Computed values

PET-OMat-S (machine-learned potential) run on BaCuSn2 (space group Cmcm, no. 63) finished: polycrystalline shear modulus in the Voigt-Reuss-Hill approximation = 25.00 GPa, Young's modulus (Voigt–Reuss–Hill average) = 63.04 GPa, Voigt-Reuss-Hill Poisson ratio ν_VRH = 0.261, longitudinal wave velocity of the polycrystalline aggregate = 3.444 km/s, transverse elastic wave velocity in the polycrystal = 1.960 km/s, elastic Debye temperature θ_D = 213.7 K
r2SCAN run on CaNiCl6 (space group R-3, no. 148) finished: polycrystalline shear modulus in the Voigt-Reuss-Hill approximation = 13.73 GPa, Young's modulus (Voigt–Reuss–Hill average) = 35.92 GPa, c11 = 47.14 GPa, c12 = 16.07 GPa, c13 = 25.25 GPa
r2SCAN run on ZnMg3S4 (space group P-43m) finished: polycrystalline shear modulus in the Voigt-Reuss-Hill approximation = 16.46 GPa, Young's modulus (Voigt–Reuss–Hill average) = 41.56 GPa, c11 = 52.75 GPa, c12 = 17.27 GPa, c44 = 15.67 GPa
MACE-MPA-0 (machine-learned potential) run on GdLaO3 (space group P6_3/mmc, no. 194) finished: polycrystalline shear modulus in the Voigt-Reuss-Hill approximation = 38.03 GPa, Young's modulus (Voigt–Reuss–Hill average) = 102.6 GPa, c11 = 190.2 GPa, c12 = 133.5 GPa, c13 = 67.26 GPa, c33 = 143.8 GPa
PET-OMat-S (machine-learned potential) run on ZrScRu (space group Pmmm, no. 47) finished: polycrystalline shear modulus in the Voigt-Reuss-Hill approximation = 52.13 GPa, Young's modulus (Voigt–Reuss–Hill average) = 133.8 GPa, Voigt-Reuss-Hill Poisson ratio ν_VRH = 0.283, longitudinal wave velocity of the polycrystalline aggregate = 5.018 km/s, transverse elastic wave velocity in the polycrystal = 2.761 km/s, elastic Debye temperature θ_D = 342.2 K
r2SCAN run on Al3BAs4 (space group Cm, no. 8), in the Ga3BAs4 lattice finished: polycrystalline shear modulus in the Voigt-Reuss-Hill approximation = 53.97 GPa, Young's modulus (Voigt–Reuss–Hill average) = 134.3 GPa, longitudinal wave velocity of the polycrystalline aggregate = 6.313 km/s, transverse elastic wave velocity in the polycrystal = 3.672 km/s, elastic Debye temperature θ_D = 444.6 K
PET-MAD-S 1.6 (machine-learned potential) run on Sc4PAsBi2 (space group Imma, no. 74), C2/m configuration, 62% heteroatomic pairs finished: polycrystalline shear modulus in the Voigt-Reuss-Hill approximation = 45.48 GPa, Young's modulus (Voigt–Reuss–Hill average) = 112.9 GPa, highest Γ-point phonon frequency of the simulation cell = 292.7 cm⁻¹, E_rel (reference: P2/m ordering, 46% unlike pairs) = 52.08 meV per atom, Voigt-Reuss-Hill Poisson ratio ν_VRH = 0.241, longitudinal wave velocity of the polycrystalline aggregate = 4.596 km/s
PET-MAD-S 1.6 (machine-learned potential) run on Sn2Pb2SeTe3 (space group C2/m) finished: polycrystalline shear modulus in the Voigt-Reuss-Hill approximation = 21.32 GPa, Young's modulus (Voigt–Reuss–Hill average) = 54.39 GPa, Voigt-Reuss-Hill Poisson ratio ν_VRH = 0.276, longitudinal wave velocity of the polycrystalline aggregate = 3.112 km/s, transverse elastic wave velocity in the polycrystal = 1.731 km/s, elastic Debye temperature θ_D = 179.9 K